r2SCAN+rVV10 gives the band of the O-H stretch of weakly hydrogen-bonded OH bonded to two Hf (the higher in wavenumber of 2 such; one mode per cell) at the reacting site before the step O-HfCl3* + H2O → O-HfCl2(OH)* + HCl (earlier: HfCl4 binds at O-H and loses Cl as HCl) on amorphous HfO2 with 6.7 OH per nm² (1.2 nm² cell) (remark: such values missed their lab check in r2SCAN+rVV10; one small patch, and a learned potential made the glass; rough for a hydrogen-bonded group) a band position with Morse anharmonic correction of 3538 cm^-1.

r2SCAN with semicore states gives a Zn atom (bonded to 4 O at 1.88 to 2.03 Å) in indium zinc oxide (amorphous, 1 In per 5 Zn) (defect-free, quenched sample 3) (remark: such values missed their lab check; a learned potential made the glass) a QCC C_Q for Zn-67 of 34.1 MHz.